| crystal | space group | functional | total magnetic moment per atom [μB per atom] |
|---|---|---|---|
| NbCo4Pt intermetallic | F-43m, no. 216 | LDA | 0.60 |